Simulation summary

DFT (r2SCAN) run on Ta3VSe6 (P6322) finished: nearest neighbours (V–Se) = 2.56 Å, nearest neighbours (Ta–Se) = 2.59 Å
DFT (r2SCAN) run on Ca₂Rh₃ZnGa₄ (P-4m2, #115) finished: nearest neighbours (Rh–Ga) = 2.48 Å, nearest neighbours (Zn–Ga) = 2.52 Å, nearest neighbours (Ca–Rh) = 3.14 Å
DFT (r2SCAN) run on HfCuGaGe (P4/nmm, #129) finished: electrons per atom (filled shells, Ga 4p) = 2.1, band centre from the Fermi level (filled shells, Ga 4p) = -3.23 eV, electrons per atom (filled shells, Ge 4s) = 1.4, band centre from the Fermi level (filled shells, Ge 4s) = -9.06 eV, electrons per atom (filled shells, Ge 4p) = 3.1, band centre from the Fermi level (filled shells, Ge 4p) = -3.44 eV
r²SCAN+rVV10 run on C₁₆H₈O₈Th (C2/c, #15) finished: mean Bader charge (Th) = 2.99 e, mean Bader charge (H) = 0.09 e, mean Bader charge (C) = 0.41 e, mean Bader charge (O) = -1.28 e
DFT (r2SCAN) run on BaPdSi₄ (C2/m, #12) finished: interband ε2 (3 eV) = 15, interband ε2 (5 eV) = 9.1
r²SCAN+rVV10 run on CaLaSe₂ (I4₁/amd, #141) finished: states at the Fermi level per eV per atom of its element (Ca 3d) = 0.25, states at the Fermi level per eV per atom of its element (La 5d) = 1.00, states at the Fermi level per eV per atom of its element (La 4f) = 0.15, states at the Fermi level per eV per atom of its element (Se 4p) = 0.048
r²SCAN+rVV10 run on Eu₅Bi₃ (P6₃/mcm, #193) finished: plasma frequency = 0.52 eV, rms Fermi velocity = 1.21 ×10⁵ m/s, resistivity times mean free path = 246 ×10⁻¹⁶ Ω m², lowest plasma frequency = 0.43 eV, highest plasma frequency = 0.67 eV, resistivity times mean free path along best axis = 160 ×10⁻¹⁶ Ω m²
r²SCAN+rVV10 run on RbKFe₂Se₄ (C2, #5) finished: quadrupole coupling size (K) = 0.864 MHz, highest NQR line (K) = 0.445 MHz
r²SCAN+rVV10 run on C12H8CuN4O2 (P-1) finished: nearest neighbours (C–H) = 1.08 Å, nearest neighbours (C–N) = 1.19 Å, nearest neighbours (C–O) = 1.20 Å, nearest neighbours (Cu–N) = 1.94 Å
DFT (r2SCAN) run on Fe₅Al₃B₂ (P4/mbm, #127) finished: formation energy = -0.16 eV per atom
DFT (r2SCAN) run on CaIrInGa (Cmc21) finished: plasma frequency = 4.74 eV, rms Fermi velocity = 5.94 ×10⁵ m/s, resistivity times mean free path = 14.0 ×10⁻¹⁶ Ω m², lowest plasma frequency = 3.08 eV, highest plasma frequency = 5.45 eV, resistivity times mean free path along best axis = 10.9 ×10⁻¹⁶ Ω m²
DFT (r2SCAN) run on Ta₉O₂₁(AsO₄) (I-4, #82) finished: mean electron effective mass = 1.10 electron masses
r²SCAN+rVV10 run on SrUHfS₆ (P-31c, #163) finished: mean Bader basin volume (Sr) = 19.7 Å³, mean Bader basin volume (U) = 17.3 Å³, mean Bader basin volume (Hf) = 12.2 Å³, mean Bader basin volume (S) = 31.1 Å³
DFT (r2SCAN) run on LaRhGeF (P4/nmm) finished: width of hyperbolic range = 0.22 eV, mean interband ε2 from 800 to 2500 nm = 11
r²SCAN+rVV10 run on C18H26K2N2O4S4 (P-1) finished: shear modulus = 9.4 GPa, Young's modulus = 23.8 GPa, Poisson ratio = 0.27, density = 1.56 g/cm³, hydrostatic bulk modulus = 16.1 GPa, universal anisotropy index = 1.0
DFT (r2SCAN) run on MnPt5 (P4/mmm) finished: formation energy = -0.27 eV per atom